Simulation summary

Calculations on monolayer GaTe on ZrSiTe with r2SCAN+rVV10 with HSE06 band edges (remark: this method failed a lab check: a barrier's change between two contacts, against spectra) yield an electron barrier height of 1.315 eV and a hole barrier height of 0.808 eV. Calculations on the K (110)/rhombohedral MoS2 (0001) interface with r2SCAN+rVV10 with HSE06 band edges (remark: this method failed a lab check: a barrier's change between two metals on one substrate) yield an electron barrier height of 0.37 eV and a hole barrier height of 1.04 eV.